{"formula": "Mg3Y3RhCuZn", "sg": "P3", "case": "lanthanum-on-yttrium substitution, 1 out of 9", "xc": "BEEF-vdW", "DOS within ~0.4 eV of EF [states/eV per atom]": 0.783}
{"formula": "hexagonal hafnium diboride", "case": "bromine-on-boron substitution, 1 out of 16", "xc": "r²SCAN", "remark": "doubtful: the cell, or its vacuum, may be too small for this result", "DOS within ~0.4 eV of EF [states/eV per atom]": 0.180}
{"formula": "Ti2TaCo8Al", "sg": "Pmm2", "case": "niobium-on-titanium substitution (next to 2 Al, 12 Co and 2 Ti), 1 out of 4", "xc": "PBEsol", "DOS within ~0.4 eV of EF [states/eV per atom]": 1.366, "spin polarization P close to the Fermi level [%]": -12.02, "net spin magnetisation per cell [Bohr magnetons]": 4.463, "maximum site-projected spin moment [Bohr magnetons]": 0.345}
{"formula": "Ag9Cu", "sg": "P2/m", "xc": "MS-B86bl", "DOS within ~0.4 eV of EF [states/eV per atom]": 0.254}
{"formula": "ε-titanium monoxide", "xc": "BEEF-vdW", "DOS within ~0.4 eV of EF [states/eV per atom]": 0.266}
{"formula": "VPt7Ge2", "sg": "I4/mmm", "case": "titanium-on-vanadium substitution, 1 out of 5", "xc": "r²SCAN+rVV10", "DOS within ~0.4 eV of EF [states/eV per atom]": 0.481, "spin polarization P close to the Fermi level [%]": 26.27, "net spin magnetisation per cell [Bohr magnetons]": 6.372, "maximum site-projected spin moment [Bohr magnetons]": 1.663}
{"formula": "VCrGe2O8", "sg": "Imm2", "xc": "TM", "DOS within ~0.4 eV of EF [states/eV per atom]": 0.243, "spin polarization P close to the Fermi level [%]": 99.87, "maximum site-projected spin moment [Bohr magnetons]": 2.342}
{"formula": "Ag2InSnTe4", "sg": "I-42m", "case": "titanium-on-tin substitution, 1 out of 4", "xc": "r²SCAN", "remark": "doubtful", "DOS within ~0.4 eV of EF [states/eV per atom]": 0.234, "net spin magnetisation per cell [Bohr magnetons]": 1.077, "maximum site-projected spin moment [Bohr magnetons]": 0.968}
{"formula": "PdAu6Sn", "sg": "P-6m2", "case": "lead-on-tin substitution, 1 out of 6", "xc": "r²SCAN", "DOS within ~0.4 eV of EF [states/eV per atom]": 0.310}
{"formula": "HfZr2S3Te3", "sg": "P1", "case": "selenium-on-sulfur substitution (next to 2 Hf and 1 Zr), 1 out of 12", "xc": "rev-vdW-DF2", "DOS within ~0.4 eV of EF [states/eV per atom]": 0.227}
{"formula": "YZnGe", "sg": "P63/mmc", "case": "Ga substituting for Zn, 1 in 12", "xc": "r²SCAN+D3(BJ)-ATM", "DOS within ~0.4 eV of EF [states/eV per atom]": 0.241}
{"formula": "YInAl2", "sg": "P4/mmm", "xc": "PBEsol", "DOS within ~0.4 eV of EF [states/eV per atom]": 0.361}